At the rVV10 level, a neutral missing sulfur atom (4-fold site) in CdSn$_2$S$_3$ (space group No. 44) (30 atoms per supercell, pure elements as reference) shows a formation energy of 2.25 eV.
At the PET-OMAD-S (machine-learned potential) level, Zr$_2$WGe$_2$ (space group No. 127) shows a formation enthalpy of -0.66 eV per atom.
At the optB86b-vdW level, BaRhPdSb$_2$(100) surface (space group No. 129) (t$_{film}$ = 9.4 Å) shows a workfunction of 3.95 eV.
At the hybrid DFT (HSE06) level, the (001) surface of YCu4P2 (space group P42/mnm) (5.6 Å film) shows an electronic DOS in a window of about ±0.2 eV centered on the Fermi energy of 0.250 states/eV per atom.
According to sX-LDA, Ba$_2$In$_2$AsP (space group No. 31) has a calculated E$_g$ of 0.00 eV.
According to SG4, Nb$_4$O$_5$(001) surface (space group No. 137) (t$_{film}$ = 7.2 Å) has an electronic DOS in a window of about ±0.2 eV centered on the Fermi energy of 0.300 states/eV per atom.
According to DFT (PBEsol), Nb$_4$NiAs(101) surface (space group No. 124) (t$_{film}$ = 7.8 Å) has an electronic DOS in a window of about ±0.2 eV centered on the Fermi energy of 1.008 states/eV per atom.
According to hybrid DFT (HSE06), a (100)-oriented slab of Ca$_2$Cu$_2$Ga (thickness of about 8 Å, with substitution of the outermost Ca by Cd) has a calculated E$_g$ of 0.00 eV.
According to hybrid DFT (HSE06), Cd substituting for Zn (site 6 of 8) in Zn8S5Te3 (space group P3m1) (1 in 32) has a unit cell dimension a of 4.043 Å, a unit-cell parameter c of 26.44 Å, an average of the 4 shortest interatomic distances from the doping site of 2.549 Å and a ΔV/V (per-atom volumes) of 0.746 %.
At the DFT (PBEsol) level, Pb substituting for Ag in Y3Ag3SnSe8 (space group R-3m) (1 in 6) shows an energy of substitution of -0.89 eV.
According to DFT (r2SCAN), Mn$_2$FePt$_4$Ni$_4$ (space group No. 71) has an electronic DOS in a window of about ±0.4 eV centered on the Fermi energy of 0.735 states/eV per atom, a spin polarization near the Fermi level of -42.56 %, a largest local magnetic moment (spin contribution) of 3.845 Bohr magnetons and an E$_{mix}$ (ref. Fe$_3$Pt$_4$Ni$_4$ and Mn$_3$Pt$_4$Ni$_4$, both Immm) of 2.554 meV atom⁻¹.
According to HSEsol, Hf$_2$NiCu$_3$Ga$_2$(11$\bar{2}$0) surface (space group No. 156) (t$_{film}$ = 10.3 Å) has a calculated E$_g$ of 0.00 eV.
At the r²SCAN+D3(BJ)-ATM level, Ta$_2$W$_2$S$_7$Te (space group No. 1) shows an electronic DOS in a window of about ±0.4 eV centered on the Fermi energy of 0.428 states/eV per atom.
At the MACE-MPA-0 (machine-learned potential) level, ReW2Ni12 (space group I4/m) shows an elastic tensor component C$_{44}$ of 142.0 GPa, a highest Γ-point phonon frequency of the simulation cell of 251.2 cm-1, an E$_{mix}$ (ref. ReNi$_4$ and WNi$_4$, both I4/m) of -4.906 meV atom⁻¹, a Poisson's ratio (Voigt–Reuss–Hill average) of 0.306, a longitudinal sound velocity v$_l$ (polycrystalline) of 5.649 km/s and a S-wave velocity of the polycrystalline material of 2.987 km/s.
At the r²SCAN+SOC level, Nb$_4$VIr$_5$(110) surface (space group No. 123) (t$_{film}$ = 8.0 Å) shows a workfunction of 4.54 eV.
At the hybrid DFT (HSE06) level, Tl$_2$MnGeCl$_6$ (space group No. 148) (remark: not the ground state) shows a harmonic mean of the directional hole effective masses of 0.490 m₀ and a largest local magnetic moment (spin contribution) of 4.544 Bohr magnetons.
According to DFT (PBEsol), Co$_3$CuN (space group No. 221) has a unit cell dimension a of 3.680 Å.
At the SevenNet-l3i5 (machine-learned potential) level, a neutral Ca vacancy (next to 4 Au and 3 Ga) in Ca4AuGa3 (space group Pmm2) (32-atom cell, from the pure elements) (remark: doubtful: it relaxed to a cell whose proportions differ from the given one's by over 8%) shows a formation energy of 1.83 eV.
At the HSE03 level, Mg5Pd6Sn (space group P2/m) shows an electronic DOS in a window of about ±0.4 eV centered on the Fermi energy of 0.331 states/eV per atom.
At the PET-MAD-S 1.6 (machine-learned potential) level, Hf$_2$ZnC(001) surface (space group No. 63) (t$_{film}$ = 8.9 Å) shows a surface energy per unit area of 1.89 J/m².
At the MACE-MPA-0 (machine-learned potential) level, Cr$_2$Co(110) surface (space group No. 139) (t$_{film}$ = 8.5 Å) shows a surface energy per unit area of 2.71 J/m².
At the DFT (LDA) level, the (110) surface of Y5PtAu4 (space group P4/mmm) (10.0 Å film) (remark: doubtful: it includes the strain energy of another functional's geometry) shows a surface energy per unit area of 1.39 J/m².
At the DFT (LDA) level, the (100) surface of Ag2SiSe3 (space group Cmc21) (18.0 Å film) (remark: doubtful: it includes the strain energy of another functional's geometry) shows a surface energy per unit area of 0.19 J/m².
According to DFT (r2SCAN), a neutral missing germanium atom (site 4 of 5) in Sn$_4$SiGe$_5$ (space group No. 8) (calculated in a cell of 30 atoms) has an electronic DOS in a window of about ±0.4 eV centered on the Fermi energy of 0.183 states/eV per atom.